Compound & Symmetry & Case & Method & Remark & Result \\
\hline
Ba$_{4}$AsSe$_{2}$ & #63 & (110) facet, 8.7 Å film & r2SCAN & - & average nearest-neighbor distance ⟨d$_{NN}$⟩ 3.156 Å; slab thickness between the outermost nuclei 8.942 Å; minimum interatomic distance 3.088 Å \\
Ti3Te4 & C2/m & (110) surface, 7.1 Å film & r2SCAN & - & average nearest-neighbor distance ⟨d$_{NN}$⟩ 2.657 Å; slab thickness between the outermost nuclei 6.736 Å; minimum interatomic distance 2.592 Å \\
Mn$_{4}$Co$_{3}$Ni & #123 & (110) facet, 4.0 Å film & r2SCAN & - & average nearest-neighbor distance ⟨d$_{NN}$⟩ 2.449 Å; slab thickness between the outermost nuclei 3.325 Å; minimum interatomic distance 2.318 Å \\
VCr & #227 & (111) facet, 6.6 Å film & r2SCAN & - & average nearest-neighbor distance ⟨d$_{NN}$⟩ 2.320 Å; slab thickness between the outermost nuclei 5.212 Å; minimum interatomic distance 2.191 Å \\
CuAlGe & #216 & (110) facet, 6.1 Å film & r2SCAN & - & average nearest-neighbor distance ⟨d$_{NN}$⟩ 2.481 Å; slab thickness between the outermost nuclei 4.275 Å; minimum interatomic distance 2.448 Å \\
Cd$_{2}$ZnSe$_{3}$ & #156 & (11$\bar{2}$0) facet, 6.3 Å film & HSE06 & - & average nearest-neighbor distance ⟨d$_{NN}$⟩ 2.515 Å; slab thickness between the outermost nuclei 4.679 Å; minimum interatomic distance 2.395 Å \\
Sc$_{3}$BC$_{3}$ & #123 & (110) facet, 7.0 Å film & r2SCAN & - & average nearest-neighbor distance ⟨d$_{NN}$⟩ 1.869 Å; slab thickness between the outermost nuclei 4.867 Å; minimum interatomic distance 1.450 Å \\
RuNbO$_{4}$ & #109 & (110) facet, 4.8 Å film & r2SCAN & - & average nearest-neighbor distance ⟨d$_{NN}$⟩ 1.903 Å; slab thickness between the outermost nuclei 4.397 Å; minimum interatomic distance 1.808 Å \\
BaVN$_{3}$ & #63 & (100) facet, 4.2 Å film & PBEsol & - & average nearest-neighbor distance ⟨d$_{NN}$⟩ 1.735 Å; slab thickness between the outermost nuclei 3.592 Å; minimum interatomic distance 1.254 Å \\
Nb$_{2}$WS$_{5}$Se & #8 & nanosheet, 2 layers & r²SCAN+D3(BJ) & - & average nearest-neighbor distance ⟨d$_{NN}$⟩ 2.438 Å; thickness between the outermost atoms 9.407 Å; mean interlayer d-spacing 6.141 Å \\
TaW$_{2}$Mo$_{4}$ & #8 & (010) facet, 7.9 Å film & r2SCAN & - & average nearest-neighbor distance ⟨d$_{NN}$⟩ 2.574 Å; slab thickness between the outermost nuclei 6.287 Å; minimum interatomic distance 2.450 Å \\
HfZrS2Te2 & C2/m & sheet, 3 layers & r²SCAN+D3(BJ) & - & average nearest-neighbor distance ⟨d$_{NN}$⟩ 2.655 Å; thickness between the outermost atoms 17.02 Å; mean interlayer d-spacing 6.629 Å \\
FeF$_{2}$ & #60 & (001) facet, 9.8 Å film & PBEsol & not the ground state & average nearest-neighbor distance ⟨d$_{NN}$⟩ 1.992 Å; slab thickness between the outermost nuclei 8.624 Å; minimum interatomic distance 1.933 Å \\
LiSr$_{2}$RuO$_{6}$ & #87 & (100) facet, 5.4 Å film & r2SCAN & - & average nearest-neighbor distance ⟨d$_{NN}$⟩ 1.956 Å; slab thickness between the outermost nuclei 5.006 Å; minimum interatomic distance 1.791 Å \\
MgLa$_{2}$VO$_{6}$ & #148 & (11$\bar{2}$0) facet, 11.1 Å film & HSE06 & - & average nearest-neighbor distance ⟨d$_{NN}$⟩ 1.985 Å; slab thickness between the outermost nuclei 10.37 Å; minimum interatomic distance 1.720 Å \\
RuIrPd & #156 & (11$\bar{2}$0) facet, 5.4 Å film & r2SCAN & - & average nearest-neighbor distance ⟨d$_{NN}$⟩ 2.569 Å; slab thickness between the outermost nuclei 4.200 Å; minimum interatomic distance 2.507 Å \\